DFT results

LAK run on CsKO2Cl in Cm finished: density of states within about 0.2 eV of the Fermi level = 1.726 states/eV per atom
MS0 run on Ba3MgAg2 in P4/mmm, at the lattice parameters of Ca3MgAg2 finished: density of states within about 0.2 eV of the Fermi level = 0.919 states/eV per atom
HISS run on ScPtZn in I4mm finished: density of states within about 0.2 eV of the Fermi level = 0.215 states/eV per atom, mean Fermi velocity = 7.597 10⁵ m/s
r²SCAN run on SnCo3Ge2 in P6/mmm finished: density of states within about 0.2 eV of the Fermi level = 0.329 states/eV per atom